First-principles data

Calculations on Zr3N (R-3c, rhombohedral) with GGA-PBEsol yield a lowest optical phonon frequency at Γ (imaginary shown as negative) of 108.1 cm^-1.